When BaRhSi$_{3}$ in I4mm is calculated with DFT (r2SCAN), the shortest Rh–Si bond length is 2.42 Å and the shortest Ba–Si bond length is 3.26 Å.
When Cl$_{8}$La$_{6}$S in R$\bar{3}$ is calculated with r2SCAN+rVV10, the shortest La–S bond length is 2.79 Å and the shortest La–Cl bond length is 2.90 Å.